{"formula": "CuCo2Se3", "sg": "P-3m1", "xc": "r2SCAN", "crystallographic density Dx [g/cc]": 6.50, "ΔE vs. competing phases [meV/atom]": 79, "E_coh per atom [eV/atom]": 3.73, "D(EF) [per eV per atom]": 0.41}
{"formula": "rhombohedral IrCuO₂", "sg": "R-3m, no. 166", "xc": "r2SCAN", "crystallographic density Dx [g/cc]": 9.78, "ΔE vs. competing phases [meV/atom]": 179, "E_coh per atom [eV/atom]": 4.74}
{"formula": "monoclinic Rh₂NiSb₃", "sg": "P2₁/m, no. 11", "case": "no spin", "xc": "r2SCAN+rVV10", "crystallographic density Dx [g/cc]": 9.51, "E_coh per atom [eV/atom]": 4.59, "D(EF) [per eV per atom]": 0.524}
{"formula": "orthorhombic PtNi₂O₄", "sg": "Cmmm, no. 65", "xc": "r2SCAN+U", "crystallographic density Dx [g/cc]": 8.20, "ΔE vs. competing phases [meV/atom]": 28}
{"formula": "orthorhombic Rh₃MnSb₄", "sg": "Pmc2₁, no. 26", "xc": "r2SCAN+rVV10", "crystallographic density Dx [g/cc]": 8.90, "ΔE vs. competing phases [meV/atom]": 70, "E_coh per atom [eV/atom]": 4.46, "D(EF) [per eV per atom]": 0.21}
{"formula": "monoclinic PtY₂P₂S", "sg": "Cm, no. 8", "xc": "r2SCAN+rVV10", "crystallographic density Dx [g/cc]": 6.50, "ΔE vs. competing phases [meV/atom]": 254, "E_coh per atom [eV/atom]": 5.65, "D(EF) [per eV per atom]": 0.20}
{"formula": "cubic Be₂V", "sg": "Fd-3m, no. 227", "xc": "r2SCAN", "crystallographic density Dx [g/cc]": 3.96, "E_coh per atom [eV/atom]": 4.34, "D(EF) [per eV per atom]": 0.531, "observed": "Be2V (P63/mmc): density = 3.8 g/cm³"}
{"formula": "rhombohedral In₂Sc₃N₅", "sg": "R-3m, no. 166", "xc": "r2SCAN", "crystallographic density Dx [g/cc]": 6.08, "ΔE vs. competing phases [meV/atom]": 97, "E_coh per atom [eV/atom]": 5.33}